the aqueous species TeO(HO2)2(OH)3⁻ (octahedral, singlet, ligand bound by 2 O, protonated at O ×2; ligand, in any protonation state: peroxide) was studied in B3LYP-D4/C-PCM with no outer waters, where its shortest Te–O(ligand) bond length equals 2.074 Å, its longest bond length from Te to the ligand's O equals 2.081 Å, its Te–oxo bond length equals 1.865 Å, its shortest Te–O(hydroxide) distance equals 1.982 Å and its length of the longest tellurium–hydroxide bond equals 1.988 Å.